- rock-salt PbSe: GW (G₀W₀@PBEsol) calculated direct gap Eg,dir 0.718 eV; vs experiment: smallest direct gap = 0.29 eV (rocksalt, 300 K)